Calculated properties

Calculations on Al substituting for Zn in CsCl-type LaZn (Pm-3m) (1 in 16) with PET-OMat-S (machine-learned potential) yield a substitution energy of -0.04 eV.
With rVV10, we obtain for phosphorus substituting for sulfur (PS) (site 3 of 4) in WMo3S4Te4 (P3m1, #156) (1 of 16 replaced) a substitution energy of 1.28 eV.
With PET-MAD-S 1.6 (machine-learned potential), we obtain for arsenic substituting for carbon (AsC) in Si2CGe (P3m1, #156) (1 of 9 replaced) a substitution energy of -0.58 eV.
With PBEsol, we obtain for Li substituting for Na in Na3OCl (Pm-3m) (1 in 24) a substitution energy of -0.53 eV.
With PET-OMAD-S (machine-learned potential), we obtain for phosphorus substituting for selenium (PSe) in 1T-HfSe2 (P-3m1, #164) (1 of 18 replaced) (remark: doubtful: it includes the strain energy of another functional's geometry) a substitution energy of 1.76 eV.
Calculations on a gold substitutional (AuTa) in α-Ta (1 of 32 replaced) with PBE (remark: doubtful: it includes the strain energy of another functional's geometry) yield a substitution energy of -0.41 eV.
Calculations on Sb substituting for Ge in SiGe (Imm2) (1 in 16) with AM05 (remark: doubtful: it includes the strain energy of another functional's geometry) yield a substitution energy of 0.81 eV.
Calculations on germanium substituting for aluminum (GeAl) in InAl3As4 (P-43m, #215) (1 of 12 replaced) with PBE yield a substitution energy of 1.67 eV.
Calculations on Bi substituting for S (site 4 of 5) in 15R-ZnS (R3m) (1 in 20) with r²SCAN+rVV10 (remark: doubtful: it includes the strain energy of another functional's geometry) yield a substitution energy of 4.07 eV.
With PBEsol, we obtain for a tungsten substitutional (WLi) in hcp Li (P6_3/mmc, #194) (1 of 48 replaced) a substitution energy of 4.41 eV.
With PBE, we obtain for indium substituting for lithium (InLi) in LiMg2Ga (Fm-3m, #225) (1 of 8 replaced) (remark: doubtful: it includes the strain energy of another functional's geometry) a substitution energy of 0.77 eV.
With WC, we obtain for bismuth substituting for germanium (BiGe) (site 2 of 2) in HfZrGe2O8 (I-4, #82) (1 of 4 replaced) (remark: doubtful: it includes the strain energy of another functional's geometry) a substitution energy of 3.62 eV.
With MACE-MPA-0 (machine-learned potential), we obtain for In substituting for Sn (site 2 of 3) in Sn3Si5 (Amm2) (1 in 12) a substitution energy of 0.10 eV.
With PBEsol, we obtain for indium substituting for gallium (InGa) in GaAl3PAs3 (R3m, #160) (1 of 4 replaced) (remark: doubtful: it includes the strain energy of another functional's geometry) a substitution energy of 0.25 eV.
With PET-MAD-S 1.6 (machine-learned potential), we obtain for sulfur substituting for tellurium (STe) (site 1 of 4) in WMo3Se4Te4 (P3m1, #156) (1 of 16 replaced) (remark: doubtful: it includes the strain energy of another functional's geometry) a substitution energy of -1.05 eV.
With PBE, we obtain for arsenic substituting for sulfur (AsS) (site 3 of 3) in W2S3Se (P-6m2, #187) (1 of 18 replaced) (remark: doubtful: it includes the strain energy of another functional's geometry) a substitution energy of 2.09 eV.
With vdW-DF-cx, we obtain for aluminum substituting for germanium (AlGe) (next to 1 Ge and 3 Si) in Ge3Si3C2 (P3m1, #156) (1 of 12 replaced) (remark: doubtful: it includes the strain energy of another functional's geometry) a substitution energy of 0.37 eV.
Calculations on bromine substituting for tellurium (BrTe) in α-MoTe2 (1 of 16 replaced) with PET-OMat-S (machine-learned potential) (remark: doubtful: it includes the strain energy of another functional's geometry) yield a substitution energy of 0.66 eV.
Calculations on Ti substituting for In in YScInN3 (Imm2) (1 in 9) with PBEsol (remark: doubtful: it includes the strain energy of another functional's geometry) yield a substitution energy of -3.36 eV.
Calculations on iron substituting for titanium (FeTi) in ZrTiN2 (R-3m, #166) (1 of 7 replaced) with PBE yield a substitution energy of 3.57 eV.
With PET-OMAD-S (machine-learned potential), we obtain for cadmium substituting for indium (CdIn) (site 1 of 4) in In4AlAsSb4 (Cm, #8) (1 of 12 replaced) a substitution energy of 0.49 eV.
Calculations on Fe substituting for Al in In3AlP4 (R3m) (1 in 4) with PBEsol yield a substitution energy of 2.34 eV.
Calculations on V substituting for Ti in AlB2-type TiB2 (P6/mmm) (1 in 8) with optB86b-vdW yield a substitution energy of 1.04 eV.
Calculations on As substituting for Te (next to 3 W) in WMoTe4 (P-6m2) (1 in 16) with r²SCAN+rVV10 yield a substitution energy of 0.64 eV.
With PET-OMat-S (machine-learned potential), we obtain for gold substituting for iridium (AuIr) in IrCo3Si4 (R3, #146) (1 of 4 replaced) a substitution energy of 2.66 eV.
With WC, we obtain for hafnium substituting for zinc (HfZn) in B2 CuZn (1 of 16 replaced) (remark: doubtful: it includes the strain energy of another functional's geometry) a substitution energy of 0.91 eV.
With SevenNet-l3i5 (machine-learned potential), we obtain for fluorine substituting for oxygen (FO) (next to 1 Hf and 2 Sn) in HfSnO4 (Cmmm, #65) (1 of 16 replaced) a substitution energy of 0.15 eV.
Calculations on tin substituting for aluminum (SnAl) in wurtzite AlN (P6_3mc, #186) (1 of 24 replaced) with PBEsol (remark: doubtful: it includes the strain energy of another functional's geometry) yield a substitution energy of 5.64 eV.
Calculations on nickel substituting for copper (NiCu) in stannite-type Cu2ZnSnSe4 (1 of 8 replaced) with PBEsol yield a substitution energy of 0.44 eV.
With LDA, we obtain for nitrogen substituting for oxygen (NO) (next to 3 Mg and 3 Zn) in MgZnO2 (R-3m, #166) (1 of 16 replaced) (remark: doubtful: it includes the strain energy of another functional's geometry) a substitution energy of 4.84 eV.
With r2SCAN, we obtain for zinc substituting for indium (ZnIn) in ScInSi2O7 (C2, #5) (1 of 4 replaced) a substitution energy of 3.18 eV.
Calculations on antimony substituting for selenium (SbSe) in Sn2S3Se (P3m1, #156) (1 of 4 replaced) with LDA yield a substitution energy of 1.41 eV.